Calculated properties

[derived from G₀W₀@HSE06] Bi₂TlK₂F₁₀ (Pmmm, no. 47), start: HSE06: widening of HSE06's gap by G0W0 = 2.08 eV
[derived from G₀W₀@HSE06] Sc₂Ge₂TeF₁₃ (P1̄, no. 2), start: HSE06: widening of HSE06's gap by G0W0 = 2.14 eV
[derived from G₀W₀@HSE06] AgTlF₄ (I4₁/a, no. 88): widening of HSE06's gap by G0W0 = 1.45 eV
[derived from G₀W₀@HSE06] WCs₄S₅ (P2₁/m, no. 11), start: HSE06: widening of HSE06's gap by G0W0 = 1.11 eV